First-principles data

cobalt monogermanide (011) surface in #62, outermost layer Ge, subsurface Co by DFT (r2SCAN) → work function φ 4.55 eV
MnO2Rb (110) surface in #2, outermost layer Rb, subsurface Rb and Rb, from the bulk band edges by r2SCAN+U → CBM depth below vacuum -0.31 eV
ammonium beryllium phosphate (100) surface in #33, outermost layer half a plane of H, subsurface half a plane of N2H4O2, half a plane of H and Be by DFT (r2SCAN) → outward relaxation of surface H atoms relative to the slab center -0.18 angstrom
Cu2Zn0.75Fe0.25SnS4 in #121, chemically disordered alloy by DFT (r2SCAN) → average magnitude of the local Fe spin moment (atomic spheres) 3.22 μ_B
gallium nitride, Ge atom occupying a Ga lattice site adjacent to a Si atom occupying a Ga lattice site by hybrid DFT (HSE06) (remark: shallow levels aren't counted) → charge state stable across the entire band gap 2 e
CaMgP2Se6 in #146 by hybrid DFT (HSE06) → theoretical band gap energy Eg of the free-standing monolayer 3.10 eV
Er2HfS5 in #62, S-site vacancy, 8d site (0.1, 0.04, 0.66) by r2SCAN with HSE06 band edges (remark: further charges may be stable) → emission bandwidth at 300 K for hole capture by a center of charge +1 0.42 eV
ZrSi2 in Cmcm, dilute Ge solute by DFT (r2SCAN) (remark: it replaces Si; with a chemical potential of -0.01 eV for the replaced atom) → impurity solution energy relative to its pure element 0.06 eV
B1 aluminum nitride, Tm atom occupying an Al lattice site by r2SCAN with HSE06 band edges → emission bandwidth at 300 K for hole capture by a center of charge -1 0.64 eV
Mg6O8Sn in #225, Li atom occupying a Mg lattice site, under the most favorable growth conditions for the defect by r2SCAN with HSE06 band edges (remark: further charges may be stable; The perfect crystal gains by a distortion that a defect or a carrier set off in another calculation, so it is probably unstable at 0 K, and these numbers are for the undistorted form) → ΔHf (EF = E_VBM + Eg/2) -0.03 eV
C12H10Dy2O16 in P-1, O vacancy, site 2i at 0.02 0.82 0.51 by r2SCAN+rVV10 with HSE06 band edges (remark: 4f levels left out) → charge-state transition level (2+/0) referenced to the VBM 2.04 eV, charge-state transition level (2+/0) under the CBM 2.67 eV
Ge7Si9 in Pm, Si vacancy, site 1a at 0.13 0 0.12 by hybrid DFT (HSE06) (remark: further charges may be stable) → charge-state transition level (-/2-) referenced to the VBM 0.78 eV, charge-state transition level (-/2-) under the CBM 0.21 eV
Mg3PdGa3 in C2/m, (001) surface, ending in MgGa over Ga by DFT (r2SCAN) → outward relaxation of surface Mg atoms relative to the slab center 0.01 angstrom, outward relaxation of surface Ga atoms relative to the slab center 0.09 angstrom
Ag2CdSnS4 in I-42m, (001) surface, ending in half a plane of Ag over 2 S by r2SCAN+rVV10 → outward relaxation of surface Ag atoms relative to the slab center -1.20 angstrom
GaSiV6 (111) surface in #200, outermost layer Si, subsurface 3 V by DFT (r2SCAN) → work function φ 4.19 eV
BiZrO4 in P-1, (010) surface, ending in half a plane of O over half a plane of O and Bi, from the bulk band edges by hybrid DFT (HSE06) → ionization potential (IP) 6.27 eV
LuO3Y (110) surface in #5, outermost layer YO3, subsurface Lu3O3, from the bulk band edges by hybrid DFT (HSE06) → ionization potential (IP) 6.00 eV
Ag2ZnGeSe4 in I-4, Ag vacancy, site 2c at 0 0.5 0.25 by r2SCAN with HSE06 band edges → charge-state transition level (0/-) referenced to the VBM 0.04 eV, charge-state transition level (0/-) under the CBM 1.21 eV
AgInTe2 in I-42d, Te vacancy by hybrid DFT (HSE06) (remark: further charges may be stable) → charge-state transition level (2+/0) referenced to the VBM 0.19 eV, charge-state transition level (2+/0) under the CBM 0.80 eV
Ag4K2S3 in #12, interstitial Ag, under the most favorable growth conditions for the defect by r2SCAN with HSE06 band edges → formation energy (charge +1, Fermi level at VBM) 0.32 eV, formation energy (charge 0, Fermi level at VBM) 1.18 eV
La2Zn2SbAsO2 in P4mm, (100) surface, ending in LaZnAsO over LaZnSbO, from the bulk band edges by DFT (r2SCAN) → ionization potential (IP) 3.21 eV
hafnium disulfide in #227, Al atom occupying a Hf lattice site, under the most favorable growth conditions for the defect by r2SCAN with HSE06 band edges → ΔHf (EF = E_VBM + Eg/2) 1.01 eV
Ca5Rh2 in C2/c, (100) surface, ending in Ca over Rh by DFT (r2SCAN) → outward relaxation of surface Ca atoms relative to the slab center -0.06 angstrom
Ba4Nb14O23 in #65, neutral Nb-site vacancy, Wyckoff position 4j (0, 0.1, 0.5), Nb-rich limit by DFT (r2SCAN) → defect formation energy (no ionic relaxation) 3.34 eV, net moment change 0.0 μ_B
bismuth diselenide in #12, Se-site vacancy, 4i site at (0.39, 0, 0.93), under the growth conditions most favorable for the defect by r2SCAN+rVV10 with HSE06 band edges → formation energy (charge 0, Fermi level at VBM) 0.96 eV
BFeSi (001) surface in #12, outermost layer Si, subsurface Fe by DFT (r2SCAN) → outward relaxation of surface Si atoms relative to the slab center -0.04 angstrom
Co4ZnZr (111) surface in #216, outermost layer half a plane of Zn, subsurface Co by DFT (r2SCAN) → work function φ 4.24 eV
Br6CaLiY in #163, Br-site vacancy by DD-RSH-CAM → charge-state transition level (+/0) referenced to the VBM 5.24 eV, charge-state transition level (+/0) under the CBM 1.54 eV, charge-state transition level (0/-) referenced to the VBM 5.75 eV, charge-state transition level (0/-) under the CBM 1.02 eV
aluminum tetraoxycarbide in #36, Al-site vacancy, 8b (0.23, 0.34, 0.79) by r2SCAN with HSE06 band edges (remark: further charges may be stable) → charge-state transition level (-/2-) referenced to the VBM 2.35 eV, charge-state transition level (-/2-) under the CBM 2.83 eV
PbTe0.114S0.886 in #225, chemically disordered alloy by hybrid DFT (HSE06) → theoretical bandgap energy 0.85 eV
FeLaN3 in #2, neutral Fe-site vacancy, μ_Fe at the Fe-rich limit by DFT (r2SCAN) → defect formation energy (no ionic relaxation) 2.41 eV, net moment change 0.2 μ_B
Ge2SiS4 in P21/c, self-trapped electron by r2SCAN+rVV10 → polaron binding energy 0.52 eV, energy level below the conduction band minimum 1.52 eV, energy cost of the lattice distortion 1.00 eV